Calculated properties

[PBE] Cu4S3O, sheet: theoretical band gap = 0.00 eV
[LAK] cubic ordered Sc0.25In0.75N [Pm-3m]: Θ_D (elastic) = 533.2 K